{"compound": "Al6 Cu3 Sr2", "system": "(10-10) film, ≈13-Å-thick layer with the outermost Cu substituted by Au, indices in the ordered crystal's lattice basis", "method": "r2SCAN meta-GGA", "density of states within about 0.2 eV of the Fermi energy [states/eV per atom]": 0.374}
{"compound": "YbPdZn", "system": "(001) film, about 8 Å thick, with La for the outermost Yb", "method": "HSE06 hybrid DFT", "density of states within about 0.2 eV of the Fermi energy [states/eV per atom]": 0.484}
{"compound": "(110)-oriented Ni5 Pt1 surface", "space_group": "P4/mmm, tetragonal", "system": "5.5 Å thick film", "method": "r2SCAN meta-GGA", "density of states within about 0.2 eV of the Fermi energy [states/eV per atom]": 1.355, "spin polarization ratio near the Fermi energy [%]": -71.55, "max. atomic spin moment ms [μB]": 0.954}
{"compound": "O1 Si1 Zr3", "space_group": "Cmcm, orthorhombic", "method": "HSE06 hybrid DFT", "density of states within about 0.2 eV of the Fermi energy [states/eV per atom]": 0.269}
{"compound": "(001)-oriented Ge2 Pt3 Si2 surface", "space_group": "C2/m, monoclinic", "system": "10.0 Å thick film", "method": "r2SCAN meta-GGA", "density of states within about 0.2 eV of the Fermi energy [states/eV per atom]": 0.376}
{"compound": "FePt4Ni4", "space_group": "I4/mmm", "system": "(110) surface, 11.1 Å film", "method": "GGA-PBEsol", "density of states within about 0.2 eV of the Fermi energy [states/eV per atom]": 1.064, "spin polarization ratio near the Fermi energy [%]": -39.76, "max. atomic spin moment ms [μB]": 2.980}
{"compound": "Pd2Cu7", "space_group": "P-31m", "method": "DFT-LDA", "density of states within about 0.2 eV of the Fermi energy [states/eV per atom]": 0.356}
{"compound": "(11-20)-oriented Ag1 Au1 Pd1 Sn1 surface", "space_group": "P3m1, trigonal", "system": "4.6 Å thick film", "method": "TM", "remark": "doubtful", "density of states within about 0.2 eV of the Fermi energy [states/eV per atom]": 0.398}
{"compound": "MnAu2Ag", "space_group": "I-4m2", "system": "(100) surface, 6.0 Å film", "method": "HSEsol", "density of states within about 0.2 eV of the Fermi energy [states/eV per atom]": 0.324, "max. atomic spin moment ms [μB]": 4.674}
{"compound": "(10-10)-oriented Cu1 In3 Ir2 Mg3 surface", "space_group": "P-62m, hexagonal", "system": "13.2 Å thick film", "method": "r2SCAN+D3(BJ)-ATM", "remark": "doubtful", "density of states within about 0.2 eV of the Fermi energy [states/eV per atom]": 0.373}
{"compound": "(001)-oriented Bi2 Ca1 In3 surface", "space_group": "C2/c, monoclinic", "system": "4.5 Å thick film", "method": "r2SCAN meta-GGA", "density of states within about 0.2 eV of the Fermi energy [states/eV per atom]": 0.435}
{"compound": "(100)-oriented Co2 Ga1 Zn2 surface", "space_group": "P4/mbm, tetragonal", "system": "5.9 Å thick film", "method": "AM05", "density of states within about 0.2 eV of the Fermi energy [states/eV per atom]": 0.990, "spin polarization ratio near the Fermi energy [%]": -54.56, "max. atomic spin moment ms [μB]": 1.247}
{"compound": "Mo4 W5", "system": "(100) film, thickness ≈ 9 Å, Ru substituted for the outermost W", "method": "GGA-PBEsol", "density of states within about 0.2 eV of the Fermi energy [states/eV per atom]": 0.795}
{"compound": "(010)-oriented Ca1 Mg5 Sn6 surface", "space_group": "C2/m, monoclinic", "system": "21.5 Å thick film", "method": "GGA-PBEsol", "density of states within about 0.2 eV of the Fermi energy [states/eV per atom]": 0.465}
{"compound": "(100)-oriented Ir2 Ni1 surface", "space_group": "Immm, orthorhombic", "system": "12.1 Å thick film", "method": "optB88-vdW", "density of states within about 0.2 eV of the Fermi energy [states/eV per atom]": 1.383}
{"compound": "Cu1 La3 Pt1", "space_group": "C2/m, monoclinic", "method": "HSEsol", "density of states within about 0.2 eV of the Fermi energy [states/eV per atom]": 0.758}